Calculations on a tin-for-germanium substitution (Sn_Ge) in monoclinic BaInGa2Ge in C2 (substituted fraction x = 1/5) with r²SCAN+SOC yield a density of states within about 0.4 eV of the Fermi level of 0.314 states/eV per atom.

Calculations on Ni substituting for Ag (site 1 of 3) in PdAu2Ag5 in Pbam (10% Ni) with LAK yield a density of states within about 0.4 eV of the Fermi level of 0.397 states/eV per atom.

Calculations on a nitrogen-for-sulfur substitution (N_S) in rhombohedral Hf2CS in R3m (11.1% N doping) with r2SCAN meta-GGA yield a density of states within about 0.4 eV of the Fermi level of 0.142 states/eV per atom.

Calculations on neutral antisite palladium on the vanadium sublattice (Pd_V) (next to 8 Pd and 4 V) in orthorhombic V3Pd5 in Cmmm (32-atom simulation cell) with DFT (PBEsol) yield a density of states within about 0.4 eV of the Fermi level of 1.127 states/eV per atom, a spin polarisation near the Fermi level of 8.27 %, a net spin moment of the cell of 0.949 μB and a largest spin moment on one atom of 0.477 μB.

Calculations on I substituting for Te (site 1 of 2) in Sn5Te6 in C2/m (1 in 18) with r2SCAN meta-GGA yield a density of states within about 0.4 eV of the Fermi level of 0.444 states/eV per atom.

With DFT (PBEsol), we obtain for a selenium-for-tellurium substitution (Se_Te) (site 2 of 3) in monoclinic Sc3SiTe2 in C2/m (substituted fraction x = 1/12) a density of states within about 0.4 eV of the Fermi level of 0.393 states/eV per atom.

Calculations on a neutral oxygen interstitial (O_i) in tetragonal Pd3Ni3GeSi5 in P4mm (48-atom simulation cell) with r²SCAN+rVV10 yield a density of states within about 0.4 eV of the Fermi level of 0.290 states/eV per atom.

Calculations on Zr5Cu2Al in C2/m with vdW-DF3-opt2 yield a density of states within about 0.4 eV of the Fermi level of 0.878 states/eV per atom.

Calculations on a neutral W vacancy in TiW2 in Fd-3m (24-atom cell) with r2SCAN meta-GGA yield a density of states within about 0.4 eV of the Fermi level of 0.719 states/eV per atom.

Calculations on trigonal Zn4Ge4Te3Se in P3m1 with HSE06 hybrid DFT yield a density of states within about 0.4 eV of the Fermi level of 0.303 states/eV per atom.

Calculations on a neutral Ir vacancy in Ba3Ir4In4 in I-42m (33-atom cell) with DFT (PBEsol) yield a density of states within about 0.4 eV of the Fermi level of 0.666 states/eV per atom.

With WC, we obtain for monoclinic TiAu4 in C2/m a density of states within about 0.4 eV of the Fermi level of 0.732 states/eV per atom.

With HSE06 hybrid DFT, we obtain for tetragonal Pd2CoCuIn8 in I4/mmm a density of states within about 0.4 eV of the Fermi level of 0.351 states/eV per atom and a highest zone-centre vibration of the computed cell of 199.0 cm⁻¹.

Calculations on Ba5SbP2 in Fmmm with rev-vdW-DF2 yield a density of states within about 0.4 eV of the Fermi level of 0.544 states/eV per atom.

With HISS, we obtain for neutral antisite niobium on the iron sublattice (Nb_Fe) in tetragonal YNb2Fe2 in I4/mmm (25-atom simulation cell) a density of states within about 0.4 eV of the Fermi level of 0.558 states/eV per atom.

With BEEF-vdW, we obtain for Ru3Co2Rh3 in Pmm2 a density of states within about 0.4 eV of the Fermi level of 1.319 states/eV per atom, a spin polarisation near the Fermi level of 2.25 % and a largest spin moment on one atom of 1.470 μB.